Calculated properties

* LaRh₃B₂ (P6/mmm), compare: mixture: LDA against the same mixture energy in LDA above the mixture of its competing phases -8 meV per atom